{"formula": "Fr2KScF6", "sg": "Fm-3m", "xc": "DFT-HSE06", "calculated minimum direct band gap [eV]": 8.69, "calculated Eg^SOC [eV]": 8.29, "calculated direct band gap with SOC [eV]": 8.29}
{"formula": "CaLaON", "sg": "R3m", "xc": "DFT-HSE06", "calculated minimum direct band gap [eV]": 2.90, "calculated Eg^SOC [eV]": 2.86}